First-principles data

Crystal	System	Method	Remark	Result
splitting of the silicon model compound Si(SiH$_{3}$)F$_{2}$-SiH$_{3}$ at the Si-Si bond by the F⁻ anion in water	plus 3 explicit H2O, etchant conc. 1 M, proceeding associatively on a path other than the lowest found	LC-ωPBE-D3(BJ)/SMD//B3LYP-D4	this method missed its lab check; rough, as a constrained structure stands in for a saddle	ΔG‡(25 °C, largest rise from reactants or any earlier minimum) 77.4 kJ mol⁻¹
aqueous cleavage of the Ge-Ge bond of GeH3-GeH3 (a cluster model of germanium) by HF2⁻	reactants plus 3 explicit H2O, etchant conc. 1 M, direct non-adduct route	PBE0-D3(BJ)/SMD//B3LYP-D4	this method missed its lab check; rough, as its top isn't a saddle; ωB97M-V's barriers for Ge and SiGe are far above those from measured etch rates	ΔG‡(25 °C, largest rise from reactants or any earlier minimum) 151.0 kJ mol⁻¹; common logarithm of the transition-state theory (TST) rate per bond per second in 1 molar etchant at 25 °C -13.7
aqueous In-P scission with HCl as the etching species (In(OH)$_{2}$(H$_{2}$O)-PH$_{2}$ cluster for InP)	reactants plus 3 explicit H2O, preformed etchant complex conc. 1 M, incoming group attaches to the metal first	r²SCAN-D4/SMD//B3LYP-D4	this method missed its lab check; the metal has fewer neighbors than in many solids, so may react far more easily than its film; the metal may hold too few waters; ωB97M-V's barriers on metals are below measured ones	ΔG‡(25 °C, largest rise from reactants or any earlier minimum) 77.6 kJ mol⁻¹; decadic logarithm of the Eyring–Polanyi rate per bond in s⁻¹ at 25 °C with the pre-formed etchant complex at 1 mol dm⁻³ -0.8
the aqueous cleavage of the Si-O bond of Si(OH)2-O in the ring Si(OH)2O(SiH2O)3 (a cluster model of SiO2) by OH⁻	3 further explicit waters, etchant at 1 mol/L, associative path	ωB97M-V/C-PCM//B3LYP-D4	this method missed its lab check	ΔG‡(25 °C, largest rise from reactants or any earlier minimum) 59.1 kJ mol⁻¹; common logarithm of the transition-state theory (TST) rate per bond per second in 1 molar etchant at 25 °C 2.4
H$_{3}$PO$_{4}$-mediated Si–O bond cleavage of Si(OH)$_{3}$-OH in water	plus 3 explicit H2O, etchant conc. 1 M, proceeding associatively on a path other than the lowest found	ωB97M-V/C-PCM//B3LYP-D4	this method missed its lab check	ΔG‡(25 °C, largest rise from reactants or any earlier minimum) 61.9 kJ mol⁻¹
the aqueous cleavage of the Si-Si bond of SiH2(OH)-SiH2PH2 (a cluster model of phosphorus-doped silicon) by F⁻	3 further explicit waters, etchant at 1 mol/L, associative path	LC-ωPBE-D3(BJ)/SMD//B3LYP-D4	this method missed its lab check	ΔG‡(25 °C, largest rise from reactants or any earlier minimum) 70.3 kJ mol⁻¹; common logarithm of the transition-state theory (TST) rate per bond per second in 1 molar etchant at 25 °C 0.5
the aqueous cleavage of the Si-Si bond of SiH2(OH)-SiH2SiH3 (a cluster model of silicon) by HF	3 further explicit waters, etchant at 1 mol/L, an alternative to the lowest path found, associative path	LC-ωPBE-D3(BJ)/SMD//B3LYP-D4	this method missed its lab check	ΔG‡(25 °C, largest rise from reactants or any earlier minimum) 100.3 kJ mol⁻¹
aqueous cleavage of the Si-Si bond of SiH2-SiH2 in the ring SiH2(SiH2)3 (a cluster model of amorphous silicon) by F⁻	plus 3 explicit H2O, etchant conc. 1 M, proceeding associatively	LC-ωPBE-D3(BJ)/SMD//B3LYP-D4	this method missed its lab check	ΔG‡(25 °C, largest rise from reactants or any earlier minimum) 62.7 kJ mol⁻¹; common logarithm of the transition-state theory (TST) rate per bond per second in 1 molar etchant at 25 °C 1.8
aqueous cleavage of the Ge-Ge bond of Ge(GeH3)(OH)2-GeH3 (a cluster model of germanium) by HF with HCl	3 additional explicit water molecules, 1 M preassociated etchant, associative pathway	ωB97M-V/C-PCM//B3LYP-D4	this method missed its lab check; ωB97M-V's barriers for Ge and SiGe are far above those from measured etch rates	ΔG‡(25 °C, largest rise from reactants or any earlier minimum) 152.6 kJ mol⁻¹; decadic logarithm of the Eyring–Polanyi rate per bond in s⁻¹ at 25 °C with the pre-formed etchant complex at 1 mol dm⁻³ -13.9
aqueous cleavage of the Si-O bond of Si((CH2)3NH2)(OH)2-OSiH3 (a cluster model of a low-k film or a silane's monolayer) by HF with H3O⁺	3 additional explicit water molecules, 1 M preassociated etchant, associative pathway	LC-ωPBE-D3(BJ)/SMD//B3LYP-D4	this method missed its lab check	ΔG‡(25 °C, largest rise from reactants or any earlier minimum) 46.1 kJ mol⁻¹; decadic logarithm of the Eyring–Polanyi rate per bond in s⁻¹ at 25 °C with the pre-formed etchant complex at 1 mol dm⁻³ 4.7
aqueous cleavage of the In-O bond of In(OH)2(H2O)-OSn(OH)3 (a cluster model of an oxide of In, Ga, Zn or Sn, such as IGZO or ITO) by water	3 extra explicit H2O, pure water, hydrolysis reaction	ωB97M-V/C-PCM//B3LYP-D4	this method missed its lab check; the metal has fewer neighbors than in many solids, so may react far more easily than its film; the metal may hold too few waters; ωB97M-V's barriers on metals are below measured ones; forms with a further bridge, which can be much lower, were left out	ΔG‡(25 °C, largest rise from reactants or any earlier minimum) 48.4 kJ mol⁻¹; log10 of the pseudo-first-order Eyring rate constant per bond in s⁻¹ at 25 °C in pure water 4.3
the aqueous oxidation of the Si-Ge bond of SiH2(GeH3)-GeH3 (a cluster model of SiGe) by H2SO5	3 further explicit waters, etchant at 1 mol/L, its parts already together, one-step oxidation	LC-ωPBE-D3(BJ)/SMD//B3LYP-D4	this method missed its lab check; ωB97M-V's barriers for Ge and SiGe are far above those from measured etch rates	ΔG‡(25 °C, largest rise from reactants or any earlier minimum) 154.2 kJ mol⁻¹; decadic logarithm of the Eyring–Polanyi rate per bond in s⁻¹ at 25 °C with the pre-formed etchant complex at 1 mol dm⁻³ -14.2
aqueous cleavage of the Sn-O bond of Sn(OH)3-OGa(OH)2(H2O) (a cluster model of an oxide of In, Ga, Zn or Sn, such as IGZO or ITO) by H3PO4	1 M etchant, 3 more waters treated explicitly, bond from the metal to the incoming group forms first	ωB97M-V/SMD//B3LYP-D4	this method missed its lab check; rough, as its top isn't a saddle; the metal has fewer neighbors than in many solids, so may react far more easily than its film; the metal may hold too few waters; ωB97M-V's barriers on metals are below measured ones; forms with a further bridge, which can be much lower, were left out	ΔG‡(25 °C, largest rise from reactants or any earlier minimum) 60.6 kJ mol⁻¹; common logarithm of the transition-state theory (TST) rate per bond per second in 1 molar etchant at 25 °C 2.2
aqueous cleavage of the Ge-Ge bond of GeH3-GeH3 (a cluster model of germanium) by water	alternative direct route with no adduct rather than the lowest route found, in neat water with 3 additional explicit waters	ωB97M-V/C-PCM//B3LYP-D4	this method missed its lab check; ωB97M-V's barriers for Ge and SiGe are far above those from measured etch rates	ΔG‡(25 °C, largest rise from reactants or any earlier minimum) 181.3 kJ mol⁻¹
the aqueous oxidation of the Si-Si bond of Si(OH)3-SiH3 (a cluster model of silicon) by H2O2 with F⁻	3 further explicit waters, etchant at 1 mol/L, its parts already together, an alternative to the lowest path found, multistep oxidation	ωB97M-V/C-PCM//B3LYP-D4	this method missed its lab check	ΔG‡(25 °C, largest rise from reactants or any earlier minimum) 75.6 kJ mol⁻¹
the aqueous cleavage of the Ge-H bond of GeH(GeH3)(OH)-H (a cluster model of germanium) by OH⁻	3 further explicit waters, etchant at 1 mol/L, an alternative to the lowest path found, associative path	LC-ωPBE-D3(BJ)/SMD//B3LYP-D4	this method missed its lab check; ωB97M-V's barriers for Ge and SiGe are far above those from measured etch rates	ΔG‡(25 °C, largest rise from reactants or any earlier minimum) 120.1 kJ mol⁻¹